[r2SCAN] KFeAlH6 (potassium iron aluminum hydride) in P312, trigonal: energy separation between the two highest valence bands = 0.14 eV
[r²SCAN+rVV10] C13H16N4O3 in P-1, triclinic: energy separation between the two highest valence bands = 0.02 eV
[r²SCAN+rVV10] S2ICl in P-1, triclinic: energy separation between the two highest valence bands = 0.01 eV
[r²SCAN+rVV10] C13H17Cl2NO in P21: energy separation between the two highest valence bands = 0.00 eV
[r2SCAN] K3Na2TiF9 (potassium sodium titanium fluoride) in P-3m1, trigonal: energy separation between the two highest valence bands = 0.00 eV
[r²SCAN+rVV10] RbTlCl3 (rubidium thallium chloride) in R-3, rhombohedral: energy separation between the two highest valence bands = 1.07 eV
[r2SCAN] Cs2PdPt3O6 (cesium palladium platinum oxide) in R-3m, rhombohedral: energy separation between the two highest valence bands = 0.00 eV
[r2SCAN] monazite-type CaSO4 in P21/c: energy separation between the two highest valence bands = 0.00 eV
[r²SCAN+rVV10] RbTl2I3 in I4/mmm: energy separation between the two highest valence bands = 0.11 eV
[r²SCAN+rVV10] C26H36Br2N4O6 in P-1: energy separation between the two highest valence bands = 0.00 eV
[r²SCAN+rVV10] C16H15BrN2S2 in P-1: energy separation between the two highest valence bands = 0.03 eV
[r2SCAN] LiBeSb (lithium beryllium antimonide) in P63mc, hexagonal: energy separation between the two highest valence bands = 0.05 eV
[r²SCAN+rVV10] NaLaBr4 (sodium lanthanum bromide) in P2/c, monoclinic: energy separation between the two highest valence bands = 0.05 eV
[r²SCAN+rVV10] Tl3ErSc2Te6 (thallium erbium scandium telluride) in C2/m, monoclinic: energy separation between the two highest valence bands = 0.92 eV
[r2SCAN] CuBS2 in I-42d: energy separation between the two highest valence bands = 0.23 eV
[r2SCAN] K2Y4Cu4S9 (potassium yttrium copper sulfide) in C2/m, monoclinic: energy separation between the two highest valence bands = 0.00 eV